HSE06-D3//r2SCAN+rVV10 gives atomic H adsorbed on chlorinated rutile TiO2(110), with 2.6 terminal Cl and 2.6 bridging Cl per nm² (coverage 0.87 per nm²) (remark: not checked against measurements; a self-trapped state could be lower; the gap nearly closes, so it's sensitive to the cell and method; depends on the slab's thickness) an adsorbate binding energy Eb (more negative = stronger binding) of -2.63 eV and an adsorption energy referenced to half a gas-phase H2 molecule of -0.36 eV.
r2SCAN+rVV10 gives the removal of one surface atom as AlF3(g) on hydroxylated α-Al2O3(0001) at 15.3 bridging OH per 100 Å², after replacing 5.1 OH per 100 Å² by F (1.37 nm² cell) (remark: not checked against measurements; an upper bound) a removal energy at the easiest site found, with any ligands taken from the surface of 5.45 eV.
HSE06 + transition-state theory with a kT/h prefactor gives a Si dangling bond (backed by three C) near the interface of SiO2 on the polar faces of 4H-SiC (0.8 Å into the 4H-SiC from interface 1, the Si face, (0001), of 4H-SiC against SiO2, total charge 0, reaction: Si• + H2O → Si-OH + H) (remark: one path at one site in one model; the released atom ends up bonded, not free; not checked against measurements) a log10 of the ZPE-corrected forward rate constant in s⁻¹ at 125 °C of -2.3, a log10 of the ZPE-corrected forward rate constant in s⁻¹ at 400 °C of 4.1, a log10(k_reverse [s⁻¹]) at 125 °C, incl. ZPE of -20.6 and a log10(k_reverse [s⁻¹]) at 400 °C, incl. ZPE of -6.7.
HSE06 ΔSCF on r2SCAN geometries gives an O atom (of a hydroxyl; neighbours Zn at 2.05 Å (which has 5 O), Zn at 2.06 Å (4 O), In at 2.37 Å (5 O); H at 0.966 Å; 0.97 Å from the defect) at interstitial H (charge +1; as a hydroxyl; nearest metals Zn at 2.5 Å, Zn at 2.6 Å, In at 2.8 Å, Zn at 2.8 Å and Zn at 2.9 Å) in non-crystalline In–Ga–Zn oxide with [In]:[Ga]:[Zn] = 1:1:2 (remark: a learned potential made the glass; without the cell's charged background, about 0.2 eV higher per unit of positive charge) an O 1s XPS binding energy shift vs. the mean over O atoms in the defect-free film of 1.79 eV.